{"compound": "Si4O5N2 on Si(001)", "system": "Si dangling bond (backed by three Si, a model of the Pb1 centre) near the interface, 1.0 Å into the Si from interface 2, total charge 0, reaction: Si• + H2 → Si-H + H", "method": "LC-ωPBE", "remark": "one path at one site in one model; the same calculation in HSE06 missed its lab check", "asymptotic reaction energy (separated reactants to separated products) [eV]": 1.07}
{"compound": "clean Ge(001) 2×1", "system": "reaction S (adatom) + Ge (top layer) → S (top layer) + Ge (adatom) (an adatom's exchange into the top layer), 2.56 nm² surface cell", "method": "HSE06-D3(BJ)//r2SCAN+rVV10", "remark": "not checked against measurements", "activation energy [eV]": 1.21, "reverse activation energy from an intermediate [eV]": 0.87}
{"compound": "Si vacancy with added 3 H near the interface of SiO2 on 4H-SiC(11-20)", "system": "2.3 Å on the 4H-SiC side of interface 1", "method": "HISS", "remark": "one site in one model; the defect moves or rebonds away from this site; its rebonding leaves an atom further out short of a bond; not checked against measurements", "ΔEr for passivation at EF = (Ec + Ev)/2 of 4H-SiC (atoms exchanged with H₂ molecules, negative = exothermic) [eV]": -4.34}
{"compound": "monoclinic HfO₂", "system": "(N_{O} + V_{O}) complex, O sites with 3 Hf ligands, mean bond length 2.08 Å, and 3 Hf ligands, mean bond length 2.08 Å, net spin moment 1 μB when the charge is +2 and 0 μB when it is +1, metastable geometry at charge +1", "method": "HISS", "remark": "one charge is never the lowest (negative U); such values missed their lab check", "0 K emission peak width (FWHM) for capture of a CBM electron by the +2 charge state [eV]": 0.54}
{"compound": "CH₃Cl(ads) on Ni₂Al₃(101̄1) with Al termination", "method": "RPBE//rev-vdW-DF2", "remark": "the same calculation in rev-vdW-DF2 missed its lab check", "adsorbate binding energy (negative = attractive) [eV]": -0.03, "formation energy referenced to gas-phase CH₄, HCl and H₂ [eV]": 0.91}
{"compound": "Pd₂Si", "space_group": "P6̄2m", "system": "antimony impurity atoms dissolved, Δμi ≤ 0 and vacancy E_f ≥ 0 as the only bounds on the rich limits, no limits from other compounds", "method": "RPBE on r2SCAN geometries", "remark": "not checked against measurements; a lower, disordered structure isn't counted; this route is in doubt", "equilibrium interstitial diffusion activation energy Q in the Pd-rich limit, measured from its lowest-energy site [eV]": 5.06, "equilibrium interstitial diffusion activation energy Q in the Si-rich limit, measured from its lowest-energy site [eV]": 3.10}
{"compound": "TiAlN2", "space_group": "I41/amd", "system": "In on Al's site, an ordered alloy", "method": "optB86b-vdW on r2SCAN geometries", "remark": "not checked against measurements", "solution energy of In relative to bulk In and bulk Al [eV]": 4.74}
{"compound": "a rearranged form of amorphous Si3N4 with F and NH, after adsorbing 1.7 HF per nm²", "system": "1.16 nm² cell", "method": "rev-vdW-DF2//r2SCAN+rVV10", "remark": "a rebuilt layer, which a real surface needn't reach; one patch of a glass that a learned potential made", "ΔV_vac relative to the unmodified surface, referenced to the bulk-like potential in the slab interior [eV]": -0.36}